DFT results

SnSi2Ge3 (Imm2) (+1% uniaxial strain along [001]) was studied in DFT-r2SCAN, where its V/N equals 24 A^3/atom.
Within DFT-PBEsol, Gd₂MnCoPb₂ (P-4m2) is found to have a V/N of 23 A^3/atom.